First-principles data

Task: estimate the r2SCAN result for the B interstitial at the coincidence interface between tetragonal MoSi2(110) and Ta-terminated TaN(0001) (WC structure) (most stable interstitial site, one solute atom per 0.71 nm², matched at 4:9 surface cells, rotated by 0.1°, TaN strained by 2.8% and 2.5%) (remark: not checked against measurements; an idealized interface, with no sites tried inside the TaN).
Answer: segregation energy from an interstitial site in bulk MoSi2 (negative if bound) -2.21 eV